{"compound": "hydroxylated monoclinic HfO2(-111), with 2.3 terminal OH and 2.3 bridging OH per nm²", "system": "N atom (in C9H16HfN2; bonded to 2 C and Hf, and to Hf of the surface; N-C 1.48 Å, N-Hf 2.23 Å, N-surface Hf 2.44 Å) of the adsorbed product of the step O-Hf(C5H5)(NMe2)2* + O → O-Hf(C5H5)(NMe2)(NMeCH2)* + OH (earlier: HfCp(NMe2)3 binds at O-H and loses NMe2 as HNMe2), coverage 0.76 per nm²", "method": "r2SCAN+rVV10", "remark": "the product may have lower forms", "perpendicular height above the outermost heavy atom of the adsorbate-free substrate [Å]": 0.8}
{"compound": "clean Ir(111) surface", "system": "O atom (in C5H7O2; bonded to C, and to Ir of the surface; O-C 1.25 Å, O-surface Ir 2.14 Å) of the adsorbed product of the step Cu(acac)2 → Cu(acac)* + acac*, surface concentration Γ = 0.98 nm⁻²", "method": "r2SCAN+rVV10", "remark": "the product may have lower forms", "perpendicular height above the outermost heavy atom of the adsorbate-free substrate [Å]": 2.2}